DFT results

SbP3S6 in Pmc21
functional: rev-vdW-DF2
remark: doubtful: the cell and its end members may not have kept one structure
mixing energy relative to Sb2S3 and P2S3 in the Pnma structure: 29.46 meV per atom

orthorhombic SbPS3 in No. 31
functional: HSEsol
remark: doubtful: it includes the strain energy of another functional's geometry
mixing energy relative to Sb2S3 and P2S3 in the Pnma structure: 41.41 meV per atom